Q: What does HSE12 give for Ni2Au2Co (space group I4mm, tetragonal)?
A: The near-Fermi-level density of states (DOS, window half-width ≈ 0.2 eV) is 0.188 states/eV per atom, the spin polarization P close to the Fermi level is -11.73 % and the highest spin moment of any atom is 1.893 μB.

Task: estimate the LDA result for BiNiPt6 (space group P4/mmm, tetragonal) (remark: doubtful: it includes the strain energy of another functional's geometry).
Answer: enthalpy of formation 0.05 eV atom⁻¹

Task: estimate the PET-MAD-S 1.6 (machine-learned potential) result for Pd7V (space group I4/mmm, tetragonal) ((110) plane strained biaxially by +1%).
Answer: E_strain 2.718 meV per atom and average in-plane normal stress (+ tensile, − compressive) 2.947 GPa

Task: estimate the r2SCAN result for delafossite AlAgO2 (space group R-3m, rhombohedral) (under uniaxial strain of -0.75% in the [11-20] direction).
Answer: median energy of optical transitions 5.380 eV, E_strain 0.621 meV per atom and tension-positive uniaxial stress -2.232 GPa